Calculated properties

Q: What does r2SCAN with a full core hole give for an O atom (neighbours In at 2.01 Å (which has 4 O), Zn at 2.01 Å (4 O), Zn at 2.12 Å (4 O), Zn at 2.27 Å (4 O); 2.29 Å from the defect) at an O vacancy (charge 0; the missing O was bonded to 1 In and 3 Zn; nearest metals Zn at 1.7 Å, Zn at 1.9 Å, Zn at 2.0 Å, In at 2.6 Å and Zn at 3.1 Å) in amorphous indium zinc oxide with an atomic In:Zn ratio of 1:5 (broadened by 1 eV, energy scale aligned to the experimental peak of ZnO) (remark: such values missed their lab check; a learned potential made the glass; it may ionize in a larger cell)?
A: The onset energy of the oxygen K-edge NEXAFS spectrum at the 0.25 Mb level is 530.61 eV, the O K-edge XAS centroid (528–548 eV) is 538.23 eV, the position of the 1st of 4 absorption peaks at the O K edge is 531.4 eV, the O K-edge NEXAFS peak energy (2nd peak out of 4) is 534.2 eV, the O K-edge absorption peak energy (3rd of 4 peaks) is 537.2 eV and the photon energy of the 4th of 4 absorption maxima at the oxygen K edge is 540.6 eV.

Q: What does harmonic transition-state theory on r2SCAN+rVV10//rev-vdW-DF2 give for IrCl(CO)3* → IrCl(CO)2* + CO* over IrAl(110) terminated by Al and Ir, Cl precoverage 5.9 nm⁻² (A = 1.02 nm²) (remark: the same calculation in rev-vdW-DF2 missed its lab check on clean surfaces' barriers; the surface itself rearranges; the layer rearranges into a higher form than its reference, and a lower one may exist; may be too fast, as any rise to the separated fragments isn't counted; further bonds break past the saddle)?
A: The base-10 logarithm of the reaction probability per incident gas molecule at 300 °C, if not blocked by the layer is 0.0.

Task: estimate the PBE0-D3(BJ)/SMD//B3LYP-D4 result for Si–Ge bond cleavage in SiH2(GeH3)-GeH3 (a cluster model of SiGe) by aqueous F⁻ in the presence of NH4⁺ (3 additional explicit water molecules, 1 M preassociated etchant, alternative associative pathway, not the lowest path found) (remark: this method missed its lab check; rough, as a constrained structure stands in for a saddle; ωB97M-V's barriers for Ge and SiGe are far above those from measured etch rates).
Answer: maximum Gibbs energy rise from the reactants or any minimum to a later transition state at 25 °C 105.0 kJ/mol

Q: What does rev-vdW-DF2 give for the reaction Rh(EtCp)(cod)* → Rh(cyclo[CH2CH2CHCHCH2CHCHCH])(EtCp)* + H* on Rh(111) precovered with 5.7 CO per nm² (1.57 nm² cell, cod: 1,5-cyclooctadiene) (remark: this method missed its lab check on clean surfaces' barriers; the barrier may be too high, as the path starts above the reactants' lowest state; any barrier to entering the layer is left out)?
A: The E_TS relative to the gas-phase reactant is -1.63 eV.

Task: estimate the DFT-PBEsol result for diffusion of the pair of substitutional Cu and a vacancy on Si sites along the (112)[1-10] symmetric tilt grain boundary in C11b MoSi2 (remark: not checked against measurements).
Answer: migration energy along [1-10] 1.62 eV, migration energy along [11-1] 2.18 eV, excess migration barrier over bulk for the easiest direction 1.10 eV and migration barrier in the easiest direction minus the bulk's, plus the segregation energy -1.11 eV

Q: What does DD-RSH-CAM give for Ru_i in rutile GeO2 (P4_2/mnm) (remark: a lower state may be missing; this method missed its lab check on levels)?
A: The FWHM at 300 K of the luminescence from hole capture by a centre of charge +2 is 0.74 eV.

Q: What does r2SCAN+rVV10 give for interstitial Ru in GeAsSe (Pnna) (remark: the spin is unsure; a lower state may be missing)?
A: The m_loc(Ru), q = -3, PAW-sphere projection is 0.07 Bohr magnetons.

Q: What does transition-state theory on PBEsol give for one adsorbed chromium atom at a step with a triangular microfacet (B type) on the (0001) surface of ruthenium (remark: the same calculation in r2SCAN+rVV10 missed its lab check on barriers; functionals disagree on its spin)?
A: The hopping rate per path along the step edge, at its foot, at 25 °C is 1.4e+08 s⁻¹, the hopping rate per path along the step edge, at its foot, at 100 °C is 8.5e+08 s⁻¹, the hopping rate per path along the step edge, at its foot, at 250 °C is 6.7e+09 s⁻¹ and the hopping rate per path along the step edge, at its foot, at 400 °C is 2.1e+10 s⁻¹.

Task: estimate the HSE06-D3(BJ)//r2SCAN+rVV10 with a ωB97M-V cluster correction result for the etch step (*Si)3Si(OH) + HF(g) → (*Si)2SiF(OH) + *SiH (HF breaking the Si-Si back bond) on Si(111), with one OH on each top Si atom (1.15 nm² cell) (remark: r2SCAN+rVV10 missed its lab check on barriers).
Answer: E(TS) − E(adsorbed reactants) 2.03 eV, E(TS) − E(separated reactants) 1.32 eV and reverse barrier 2.13 eV

Task: estimate the ωB97X-D3(BJ) result for the gas-phase ligand exchange NbF5 + In(CH3)3 → Nb(CH3)F4 + In(CH3)2F.
Answer: bond length r(Nb–F) (reactant 1, reacting bond) 1.87 Å, Nb-F Mayer BO (reacting bond, reactant 1) 0.93, first reactant's Hirshfeld charge on niobium 1.16 e, length of the indium–carbon bond that reacts in the second reactant 2.15 Å, Mayer bond order in reactant 2 of the In–C bond involved in the reaction 1.03 and Hirshfeld partial charge on the In atom of the second reactant 0.60 e

Task: estimate the rev-vdW-DF2 result for SiH3 adsorbed on Ni-terminated δ-Ni2Si(100) (axes b < a < c) precovered with 22.9 Ni per nm² (A = 1.05 nm²).
Answer: nearest surface Ni distance from adsorbate Si 2.24 Å, nearest surface Ni distance from adsorbate H 1.58 Å and length of the longest Si-H bond within the adsorbed species 1.70 Å

Q: What does DFT (r2SCAN) give for the Be_Ga-Si_Ga associate in GaAs (charge state 0)?
A: The Bader charge of one As atom 1.3 Å from the defect center is -0.94 e, the mean Bader charge per atom for 2 As atoms lying 3.0 Å from the defect center is -0.91 e, the mean Bader charge per atom for 2 As atoms lying 3.1 Å from the defect center is -0.75 e, the mean Bader charge per atom for 4 Ga atoms lying 3.4 Å from the defect center is 0.66 e, the Bader charge of one As atom 4.1 Å from the defect center is -0.91 e and the Bader charge of one As atom 4.2 Å from the defect center is -0.74 e.

Q: What does r2SCAN+rVV10 give for a surface N atom (bonded to 3 Si; 2.0 Å below the adsorbate-free surface's top heavy atom; one of 2 alike) beside reacted AlMe3 (split into CH3Al (on N) and 2 × CH3 (on Si)) on bare (10-10)-oriented β-Si3N4 surface (surface coverage 0.76 nm⁻²) (remark: other products may be lower)?
A: The shortest N–Si bond is 1.74 Å and the longest N–Si bond is 1.77 Å.

Q: What does DFT (r2SCAN) give for Pb_Y in Al3YN4 (Cm) (ordered alloy) (remark: this charge state isn't settled)?
A: The Pb–N nearest-neighbour bond length for charge +1 is 2.10 Å, the Pb displacement from the ideal lattice site, charge state +1 is 0.05 Å, the Pb–N nearest-neighbour bond length for charge -1 is 2.23 Å and the Pb displacement from the ideal lattice site, charge state -1 is 0.19 Å.

Task: estimate the r2SCAN+rVV10 result for the ligand transfer O* + GeF4 → O-GeF3* + F*, which hands F to a top Hf atom (originally bonded to 6 O) on bare (-111) surface of monoclinic HfO2 (cell area 1.31 nm²) (remark: not checked against measurements; a higher saddle may lie on the way; the saddle covers only a later part of the step; the saddle covers only part of the step).
Answer: reverse barrier 0.00 eV

Task: estimate the hybrid DFT (HSE06) result for an O monovacancy near the interface of Al2O3-capped, Ga-terminated GaAs(001) (4.7 Å into the amorphous Al2O3 from interface 2, the lower cation-terminated (001) face of GaAs against Al2O3, at a site bonded to 4 Al) (remark: one site in one model; this method missed its lab check).
Answer: isotropic part of the 27Al hyperfine tensor at the atom with the largest spin, charge state +1 204.5 MHz